First-principles data

the reaction Ni(tmeda)Cl2* → Ni(tmeda)Cl* + Cl* on Al/Ni-terminated NiAl(110) precovered with 5.5 C2H5 per nm² (1.64 nm² cell, tmeda: tetramethylethylenediamine) was studied in RPBE//rev-vdW-DF2 (remark: the layer has a lower arrangement that the search missed; the saddle has no imaginary mode on a rigid slab; the layer rearranges into a higher form than its reference, and a lower one may exist; the search may have missed a lower arrangement of the layer; may be bound too weakly, as this method favours another spin; it binds differently on the clean surface), where its ΔE_TS relative to the clean surface (gas-phase reference for both) equals 1.35 eV.
the reaction Ru(Me-amd)2(CO)2* → Ru(Me-amd)2(CO)* + CO* on Ru(10-15) precovered with 5.9 Al per nm² (1.69 nm² cell, Me-amd: N,N'-dimethylacetamidinate) was studied in RPBE//rev-vdW-DF2 (remark: only an estimate, as no saddle converged; it binds differently on the clean surface; further bonds break past the saddle), where its ΔE_TS relative to the clean surface (gas-phase reference for both) equals 0.62 eV.
Within optB88-vdW//rev-vdW-DF2, the reaction SiHCl3* → SiHCl2* + Cl* on Si-terminated PtSi(011) (axes b < a < c) precovered with 3.8 PF3 per nm² (supercell area of 1.58 nm²) (remark: the same calculation in rev-vdW-DF2 missed its lab check on clean surfaces' barriers; the layer has a lower arrangement that the search missed; the barrier may be too high, as the path starts above the reactants' lowest state; the layer rearranges into a higher form than its reference, and a lower one may exist; the saddle is mainly another motion than the bond's breaking; the clean surface's value is doubtful) is found to have a ΔE_TS relative to the clean surface (gas-phase reference for both) of 0.16 eV.
Within optB88-vdW//rev-vdW-DF2, the reaction AlH(CH3)2* → Al(CH3)2* + H* on Al-terminated γ-TiAl(110) precovered with 7.3 I per nm² (supercell area of 1.37 nm²) (remark: the same calculation in rev-vdW-DF2 missed its lab check on clean surfaces' barriers; the layer has a lower arrangement that the search missed; the surface itself rearranges; counts from the reactant's rearranged layer; the search may have missed a lower arrangement of the layer; may include a further rebuilding of the surface; the barrier may be too low, as DFT didn't follow the whole path; it binds differently on the clean surface) is found to have a ΔE_TS relative to the clean surface (gas-phase reference for both) of 0.71 eV.
the reaction Si3H8* → SiH3SiH2* + SiH3* on Ni/Si-terminated NiSi(111) precovered with 6.9 Cl per nm² (supercell area of 1.16 nm²) was studied in RPBE//rev-vdW-DF2 (remark: it binds differently on the clean surface), where its ΔE_TS relative to the clean surface (gas-phase reference for both) equals 2.09 eV.
the reaction SiH2I2* → SiHI2* + H* on Si-terminated tetragonal MoSi2(112) precovered with 3.6 (Cp) per nm² (supercell area of 1.65 nm²) was studied in RPBE//rev-vdW-DF2 (remark: the layer rearranges into a higher form than its reference, and a lower one may exist; the search may have missed a lower arrangement of the layer; the barrier may be too low, as DFT didn't follow the whole path; the clean surface was searched harder than the layer; the clean surface's cell may differ in width), where its ΔE_TS relative to the clean surface (gas-phase reference for both) equals 1.83 eV.
Within r2SCAN+rVV10//rev-vdW-DF2, hydrogen loss from adsorbed SiH3CH3 (SiH3CH3* → SiH2CH3* + H*) on the Si-terminated C54-TiSi2(111) slab carrying 4.4 preadsorbed CH3CH(CH3)O/nm² (supercell area of 1.36 nm²) (remark: the same calculation in rev-vdW-DF2 missed its lab check on clean surfaces' barriers; the layer has a lower arrangement that the search missed; the saddle has no imaginary mode on a rigid slab; the surface itself rearranges; counts from the reactant's rearranged layer; the top may be too high, as its layer is in a higher form than the reactant's; the search may have missed a lower arrangement of the layer; a reactant or product has no intact minimum; it binds differently on the clean surface; the clean surface's value is doubtful) is found to have a ΔE_TS relative to the clean surface (gas-phase reference for both) of 1.42 eV.
Within r2SCAN+rVV10//rev-vdW-DF2, the elementary step SiH4* → SiH3* + H* on the Si termination of tetragonal WSi2(112) at 6.4 nm⁻² Br precoverage (supercell area of 1.24 nm²) (remark: the same calculation in rev-vdW-DF2 missed its lab check on clean surfaces' barriers; the layer has a lower arrangement that the search missed; the surface itself rearranges; it binds differently on the clean surface) is found to have a ΔE_TS relative to the clean surface (gas-phase reference for both) of 0.44 eV.
MoOCl4* + Si* → MoOCl3* + SiCl* on Si-terminated Mo3Si(110) with a Si precoverage of 8.9 per nm² (supercell area of 1.35 nm²) was studied in RPBE//rev-vdW-DF2 (remark: only an estimate, as no saddle converged; it binds differently on the clean surface; the top lies below the separated reactants or products), where its ΔE_TS relative to the clean surface (gas-phase reference for both) equals 0.33 eV.
the reaction Ni(CH2CHCH2)(Cp)* → Ni(cyclo[CCHCHCHCH])(CH2CHCH2)* + H* on Ni-terminated δ-Ni2Si(100) (axes b < a < c) precovered with 7.6 H per nm² (supercell area of 1.05 nm²) was studied in rev-vdW-DF2 (remark: this method missed its lab check on clean surfaces' barriers; the layer rearranges into a higher form than its reference, and a lower one may exist; DFT didn't follow the whole path; it binds differently on the clean surface), where its ΔE_TS relative to the clean surface (gas-phase reference for both) equals 1.22 eV.
the splitting of surface-bound CoH(PF3)4 into surface-bound Co(PF3)4 and H on the Co/Si-terminated (100) face of CoSi already carrying 3.8 adsorbed iodine atoms per square nanometer (supercell area of 1.56 nm²) was studied in r2SCAN+rVV10//rev-vdW-DF2 (remark: the same calculation in rev-vdW-DF2 missed its lab check on clean surfaces' barriers; the search may have missed a lower arrangement of the layer; the slab's lower magnetic state isn't used; the clean surface's value is doubtful), where its ΔE_TS relative to the clean surface (gas-phase reference for both) equals 0.43 eV.
Within RPBE//rev-vdW-DF2, the Langmuir–Hinshelwood step MoOCl4* + Al* → MoOCl3* + AlCl* on the (110) surface of Mo precovered with 14.3 Al per nm² (supercell area of 1.12 nm²) (remark: only an estimate, as no saddle converged; the clean surface's value is doubtful) is found to have a ΔE_TS relative to the clean surface (gas-phase reference for both) of 2.41 eV.
Within optB88-vdW//rev-vdW-DF2, the reaction N2H4* → 2 NH2* on Ir(111) precovered with 2.5 Me-amd per nm² (1.61 nm² cell, Me-amd: N,N'-dimethylacetamidinate) (remark: the same calculation in rev-vdW-DF2 missed its lab check on clean surfaces' barriers; the clean surface's cell may differ in width) is found to have a ΔE_TS relative to the clean surface (gas-phase reference for both) of 0.56 eV.
the bond-breaking step CH3CH2I* → CH3CHI* + hydrogen adatom on rhodium (111) with a preadsorbed CO density of 9.9 nm⁻² (supercell area of 1.01 nm²) was studied in optB88-vdW//rev-vdW-DF2 (remark: the same calculation in rev-vdW-DF2 missed its lab check on clean surfaces' barriers; the clean surface's value is doubtful), where its ΔE_TS relative to the clean surface (gas-phase reference for both) equals 1.34 eV.
the dissociation of adsorbed Ir(CH2CHCH2) into adsorbed Ir(CH2CHCH) and adsorbed H on the Si-terminated (011) surface of IrSi (b < a < c setting) precovered with 15.3 Si per nm² (supercell area of 1.57 nm²) was studied in optB88-vdW//rev-vdW-DF2 (remark: the same calculation in rev-vdW-DF2 missed its lab check on clean surfaces' barriers; the surface itself rearranges; the layer is metastable; it binds differently on the clean surface), where its ΔE_TS relative to the clean surface (gas-phase reference for both) equals -1.10 eV.
Within r2SCAN+rVV10//rev-vdW-DF2, the SiH2Cl2* → SiH2Cl* + Cl* step on CoSi2(111) with Si termination and 9.0 Cl per nm² preadsorbed (supercell area of 1.12 nm²) (remark: the same calculation in rev-vdW-DF2 missed its lab check on clean surfaces' barriers; the barrier may be too high, as the path starts above the reactants' lowest state; may include a further rebuilding of the surface; the clean surface was searched harder than the layer; it binds differently on the clean surface) is found to have a ΔE_TS relative to the clean surface (gas-phase reference for both) of 2.53 eV.